1. KCuRuF7 (C2/c): r²SCAN density 3.76 g/cm³, energy above competing phases 21 meV/atom, cohesive energy 3.92 eV/atom
2. Cu2CoCl6 (Pnnm): r2SCAN+rVV10 calculated band gap 0.36 eV
3. AgTaS3 (Pnma): r²SCAN calculated least direct gap 0.71 eV
4. CaNi3P2 (P-3m1): r²SCAN volume 13.9 Å³ per atom
5. Zr5GaAl3 (P63/mcm): r²SCAN formation energy -0.49 eV per atom
6. LiZr2Tc (Fm-3m): r²SCAN magnetic moment 0.00 μB per atom
7. NaTlZn2F6 (Pmc21): r²SCAN volume 13.1 Å³ per atom
8. Li4Ge (P213): r²SCAN volume 16.2 Å³ per atom
9. Mo2Al3Si (C2): r²SCAN formation energy -0.31 eV per atom
10. KCuF4 (Cmc21): r2SCAN+rVV10, at 0 K, by one route spontaneous polarisation 3.9 μC/cm²
11. KRh2Te2 (I4/mmm): r²SCAN formation energy -0.53 eV per atom
12. ZrSe2S (P21/m): r²SCAN magnetic moment 0.00 μB per atom
13. CsF2 (Pa-3): r²SCAN calculated band gap 2.30 eV
14. RbBaNiO3 (P21/m): r2SCAN+U magnetic moment 0.00 μB per atom
15. PdI3Cl (Cc): HSE06 calculated least direct gap 0.65 eV
16. Bi2MnS4 (P-1): GGA-PBE formation energy -0.42 eV per atom
17. CsBi2F7 (C2/c): GGA-PBE density 5.67 g/cm³, energy above competing phases 35 meV/atom, cohesive energy 3.88 eV/atom
18. YPd2Ga2 (I4/mmm), (103) surface: r²SCAN surface energy 1.18 J/m²
19. MoBr2Cl (Cmc21): r2SCAN+rVV10 density 4.76 g/cm³, energy above competing phases 5 meV/atom, cohesive energy 3.50 eV/atom
20. CoCuAl6 (Pmc21): r²SCAN bulk modulus 117 GPa
21. double perovskite LiSr2ReO6 (I4/m): r²SCAN formation energy -2.58 eV per atom
22. Mg3As2Cl12 (Cm): r2SCAN+rVV10 volume 27.0 Å³ per atom
23. BaSr2ScSe4Cl (I4/mcm): GGA-PBE calculated least direct gap 2.21 eV
24. SrZnGe (P-6m2): r²SCAN formation energy -0.60 eV per atom